{"compound": "monoclinic HfO₂(-111) hydroxylated to 2.3 bridged and 2.3 terminal OH groups/nm²", "system": "surface Hf atom (bonded to 6 O, and to O of the adsorbate; 1.6 Å below the adsorbate-free surface's top heavy atom) beside intact adsorbed benzaldehyde, adsorption density 0.76 nm⁻²", "method": "HSE06 ΔSCF on r2SCAN+rVV10 geometries", "remark": "its lab check passed, but had no case like this; less sure for a transition metal in a compound", "Hf 4f7/2 chemical shift referenced to the substrate's own Hf 4f7/2 line [eV]": 0.35}